Simulation summary

Ir2TiGe (space group I4/mmm)
functional: DFT-r2SCAN
states at Fermi level with spin-orbit coupling: 0.14 per eV per atom

VIrPt2 (space group P4/mmm)
functional: DFT-r2SCAN
states at Fermi level with spin-orbit coupling: 0.94 per eV per atom
cohesive energy with spin-orbit coupling: 5.79 eV/atom

Y$_6$CuTe$_5$ (space group C2/m, #12)
functional: r2SCAN+rVV10
states at Fermi level with spin-orbit coupling: 0.29 per eV per atom

AuSn2Sb (space group R3m)
functional: r2SCAN+rVV10
states at Fermi level with spin-orbit coupling: 0.50 per eV per atom

Ti$_2$MnIr$_2$AgAl$_2$ (space group P$\bar{4}$m2, #115)
functional: DFT-r2SCAN
states at Fermi level with spin-orbit coupling: 0.28 per eV per atom

Ta$_3$Mn$_4$Al (space group P4/mmm, #123)
functional: DFT-r2SCAN
states at Fermi level with spin-orbit coupling: 0.38 per eV per atom
cohesive energy with spin-orbit coupling: 5.01 eV/atom

Cs$_4$PuF$_{10}$ (space group I4/m, #87)
functional: DFT-r2SCAN
states at Fermi level with spin-orbit coupling: 0.57 per eV per atom

SrAu$_2$Sb$_2$ (space group P4/nmm, #129)
functional: r2SCAN+rVV10
states at Fermi level with spin-orbit coupling: 0.33 per eV per atom